compound & symmetry & case & theory & result \\
\hline
Zn$_2$HgS$_2$Te & I$\bar{4}$m2, #119 & at 3 GPa & GLLB-SC & electron band mass 0.11 m0 \\
tin ditelluride (SnTe$_2$) & I4/mcm, #140 & with the lattice vectors of PbTe$_2$ & LDA+SOC & density of states within about 0.2 eV of the Fermi energy 0.235 states/eV per atom \\
HfZrTa$_2$NbC$_5$ & Imm2, #44 & +3% (001) biaxial strain & r2SCAN & volume per atom 12.3 A^3/atom \\
zinc carbodiimide (ZnCN$_2$) & R$\bar{3}$m, #166 & - & vdW-DF2 & calculated direct band gap 3.095 eV \\
ordered In$_{0.2}$Al$_{0.8}$As$_{0.2}$P$_{0.2}$Sb$_{0.6}$ & Cm, #8 & - & MACE-MPA-0 (machine-learned potential) & formation energy -0.25 eV/atom \\
CoPt$_3$ & P4/nmm, #129 & - & LDA & formation energy 0.00 eV/atom \\
NbVNi$_4$ & Pmmn, #59 & - & LDA & formation energy -0.27 eV/atom \\
Ta$_4$N$_5$ & I4/m, #87 & -1% (100) biaxial strain & PBEsol & density of states within about 0.2 eV of the Fermi energy 0.171 states/eV per atom; E$_{strained}$ − E$_{unstrained}$ 5.482 meV atom⁻¹; mean biaxial stress (tension positive) -7.864 GPa \\